Simulation summary

With HSE06 with spin-orbit coupling where it matters, over all directions, we obtain for Tl₈Ge₅O₁₄ (R3̄c) (carriers: electrons) an electron effective mass of 0.85 electron masses.
Calculations on the (0001) Ba₆CuSb₂ surface (P6̄2m) with r²SCAN yield a surface energy of 0.38 J/m².
With r²SCAN+rVV10, we obtain for KNaSr₃Ir₈Si₈ (I4mm) a magnetic moment of 0.00 μB per atom.
With r²SCAN, we obtain for Si₂(CN₂)N₂ (Aea2) a formation energy of -0.77 eV per atom.
With r²SCAN+rVV10, we obtain for the (001) HfS₃ surface (P2₁/m) a surface energy of 0.17 J/m².
Calculations on Pd11S2 (P-4m2) with r²SCAN yield a density of 9.88 g/cm³, an energy above competing phases of 77 meV/atom and a cohesive energy of 4.00 eV/atom.
With HSE, we obtain for Ba3B2Te6 (R-3c) a theoretical band gap of 2.43 eV.
With r²SCAN, we obtain for YCu₃Ga₂Rh₂O₁₂ (Pn3̄) a formation energy of -1.52 eV per atom.
Calculations on NdCu4P2 (R-3m) with r²SCAN (remark: 4f moments left out) yield a magnetic moment of 0.00 μB per atom.
Calculations on PdGeSe (P2₁3) with r²SCAN yield a theoretical band gap of 0.05 eV.
Calculations on Ti₁₂SiO₄N₁₂ (I4̄3m) (face: (1 0 0)) with a learned potential, on slabs that it relaxed and DFT didn't yield a mean surface energy of the equilibrium shape, from slabs that a learned potential relaxed and DFT didn't of 1.37 J/m², a share of the equilibrium shape on its main form of face, from slabs that a learned potential relaxed and DFT didn't of 100 %, a flatness of the equilibrium shape, from slabs that a learned potential relaxed and DFT didn't of 1, an elongation of the equilibrium shape, from slabs that a learned potential relaxed and DFT didn't of 1, a sphericity of the equilibrium shape, from slabs that a learned potential relaxed and DFT didn't of 0.81 and a share of the equilibrium shape on {100}, from slabs that a learned potential relaxed and DFT didn't of 100 %.
With r²SCAN, we obtain for Au₆AlSe₂ (C2) a density of 11.92 g/cm³, an energy above competing phases of 164 meV/atom, a cohesive energy of 3.38 eV/atom and a states at Fermi level of 0.09 per eV per atom.
Calculations on perovskite CaNbO₃ with GGA-PBEsol yield a density of 4.98 g/cm³, an energy above competing phases of 54 meV/atom and a states at Fermi level of 0.33 per eV per atom.
Calculations on the (0001) KSc(CO₃)₂ surface (R3̄c) with r²SCAN (remark: may be polar) yield a surface energy of 0.95 J/m².
Calculations on orthorhombic-I HfO₂ with r²SCAN yield a density of 10.55 g/cm³, an energy above competing phases of 15 meV/atom and a cohesive energy of 7.80 eV/atom. When HfO2 (phase not stated) is measured, the density is 10 g/cm³ and the cohesive energy is 7.815 eV per atom (heats of formation).
Calculations on Ca₁₆CuTi₁₅O₄₈ (P1̄) with r²SCANh yield a formation energy of -3.34 eV per atom.
Calculations on Zr₂GeSeS₄ (Pnma) with r²SCAN yield a density of 3.76 g/cm³, an energy above competing phases of 13 meV/atom and a cohesive energy of 5.08 eV/atom.
With r²SCAN, we obtain for the (102) CuAl₃ surface (P4/mmm) a work function of 4.22 eV.
With r²SCAN, we obtain for the (213̄1) CaPd₄Al surface (P6/mmm) a surface energy of 1.42 J/m².
Calculations on GeTeSe (I2₁2₁2₁) with HSE yield a theoretical least direct gap of 1.48 eV and a theoretical band gap with spin-orbit coupling of 1.18 eV.
Calculations on Zr₆GeTa₂O₁₈ (P2₁) with r²SCAN yield a formation energy of -3.35 eV per atom.
With GGA-PBEsol, we obtain for Ba₂Zr₂Al₇As (P3̄m1) a density of 4.17 g/cm³, an energy above competing phases of 165 meV/atom and a states at Fermi level of 0.35 per eV per atom.
Calculations on IrSiTe (C2/c) with r²SCAN yield an electronic permittivity by r2SCAN of 17.00.
With r²SCAN, we obtain for Bi₂Zr₅O₁₃ (P2₁/c) a magnetic moment of 0.00 μB per atom.
With r²SCAN, we obtain for LiTlHgZnS₄ (I4̄) a formation energy of -0.68 eV per atom.
Calculations on CdZnGe2P4 (I-4) with DD-RSH-CAM with spin-orbit coupling yield a theoretical band gap of 1.90 eV.
With r²SCAN, we obtain for Zr₁₂Au₄C₉Bi₆ (C2/m) a formation energy of -0.72 eV per atom.
With r²SCAN, we obtain for BaMn₄FeGeP₂ (P4/mmm) a formation energy of -0.57 eV per atom.
Calculations on PbLu₁₅Bi₁₅PdO₄₈ (R3) with r²SCANh yield a magnetic moment of 0.00 μB per atom.
With r²SCAN, we obtain for Ca₃Pt (P6₃/mmc) a volume of 28.3 Å³ per atom.
With an optimally tuned hybrid (PBE-based), we obtain for Ca₂As₂O₇ (C2/c) a tuned share of exact exchange at short range of 31.7 % and a spread of the Wannier function that it's tuned on of 0.90 Å².
Calculations on TeSeO₄ (Ima2) with HSE yield a theoretical least direct gap of 4.31 eV.